Computed values

Crystal & Symmetry & Case & Theory & Result \\
\hline
GeMgSe₂ & P4/mmm & - & PBEsol & elastic constant C44 30.81 GPa; Poisson's ratio (Hill average) 0.230; longitudinal speed of sound in a polycrystal 4.958 km/s; transverse speed of sound in a polycrystal 2.935 km/s; elastic Debye temperature 351.3 K \\
CoNi₅PdPt & P4/mmm & - & PET-OMat-S (machine-learned potential) & elastic constant C44 117.7 GPa; Poisson's ratio (Hill average) 0.315; longitudinal speed of sound in a polycrystal 5.259 km/s; transverse speed of sound in a polycrystal 2.732 km/s; elastic Debye temperature 396.8 K \\
Hf₃PdPtZr₃ & R3 & - & PET-OMat-S (machine-learned potential) & elastic constant C44 49.47 GPa; Poisson's ratio (Hill average) 0.385; longitudinal speed of sound in a polycrystal 3.757 km/s; transverse speed of sound in a polycrystal 1.627 km/s; elastic Debye temperature 201.1 K \\
InYAl & P-62m & - & PET-MAD-S 1.6 (machine-learned potential) & elastic constant C44 41.95 GPa; Poisson's ratio (Hill average) 0.269; longitudinal speed of sound in a polycrystal 4.249 km/s; transverse speed of sound in a polycrystal 2.388 km/s; elastic Debye temperature 276.8 K \\
MoCo4Pt & F-43m & - & PBEsol & elastic constant C44 130.5 GPa; largest spin moment on one atom 0.808 μB; Poisson's ratio (Hill average) 0.286; longitudinal speed of sound in a polycrystal 5.835 km/s; transverse speed of sound in a polycrystal 3.196 km/s; elastic Debye temperature 468.5 K \\
CdTl4P4Se & R3m & - & PET-MAD-S 1.6 (machine-learned potential) & elastic constant C44 16.79 GPa; Poisson's ratio (Hill average) 0.325; longitudinal speed of sound in a polycrystal 3.458 km/s; transverse speed of sound in a polycrystal 1.762 km/s; elastic Debye temperature 193.8 K \\
AgCo₁₅Sn₄ & P4/mmm & - & PET-OMat-S (machine-learned potential) & elastic constant C44 73.98 GPa; Poisson's ratio (Hill average) 0.347; longitudinal speed of sound in a polycrystal 4.723 km/s; transverse speed of sound in a polycrystal 2.287 km/s; elastic Debye temperature 325.9 K \\
GaSiTa₄V₆ & P3̄m1 & - & PET-OMat-S (machine-learned potential) & elastic constant C44 80.21 GPa; Poisson's ratio (Hill average) 0.330; longitudinal speed of sound in a polycrystal 5.155 km/s; transverse speed of sound in a polycrystal 2.599 km/s; elastic Debye temperature 352.0 K \\
Ca₂F₂S & P3̄m1 & - & SevenNet-l3i5 (machine-learned potential) & elastic constant C44 40.72 GPa; Poisson's ratio (Hill average) 0.262; longitudinal speed of sound in a polycrystal 6.140 km/s; transverse speed of sound in a polycrystal 3.487 km/s; elastic Debye temperature 443.0 K \\
ordered Hg₀.₄Zn₀.₆S₀.₄Te₀.₆ & R3m & - & MACE-MPA-0 (machine-learned potential) & elastic constant C44 14.51 GPa; Poisson's ratio (Hill average) 0.333; longitudinal speed of sound in a polycrystal 3.272 km/s; transverse speed of sound in a polycrystal 1.638 km/s; elastic Debye temperature 178.8 K \\
AlGaInSb₃ & P3m1 & - & PET-MAD-S 1.6 (machine-learned potential) & elastic constant C44 21.24 GPa; Poisson's ratio (Hill average) 0.279; Vickers hardness (empirical estimate) 3.647 GPa; longitudinal speed of sound in a polycrystal 3.921 km/s; transverse speed of sound in a polycrystal 2.169 km/s; elastic Debye temperature 228.8 K \\
Ti5Rh4Co & P4/mmm & - & PET-OMat-S (machine-learned potential) & elastic constant C44 56.49 GPa; Poisson's ratio (Hill average) 0.364; longitudinal speed of sound in a polycrystal 5.561 km/s; transverse speed of sound in a polycrystal 2.574 km/s; elastic Debye temperature 353.1 K \\
AsAuKLi & R3m & - & MACE-MPA-0 (machine-learned potential) & elastic constant C44 3.54 GPa; Poisson's ratio (Hill average) 0.316 \\
C₅CuN₆ORu & I4mm & - & PET-OMat-S (machine-learned potential) & elastic constant C44 3.88 GPa; Poisson's ratio (Hill average) 0.327 \\
CoPd₇ & Fm3̄m & in the unit cell of CoFe₇ & r²SCAN & elastic constant C44 211.5 GPa; largest spin moment on one atom 2.199 μB; Poisson's ratio (Hill average) 0.368; longitudinal speed of sound in a polycrystal 6.906 km/s; transverse speed of sound in a polycrystal 3.157 km/s; elastic Debye temperature 463.6 K \\
Pb3SnSe2Te2 & R3m & - & PET-MAD-S 1.6 (machine-learned potential) & elastic constant C44 35.32 GPa; Poisson's ratio (Hill average) 0.285; longitudinal speed of sound in a polycrystal 3.075 km/s; transverse speed of sound in a polycrystal 1.687 km/s; elastic Debye temperature 176.8 K \\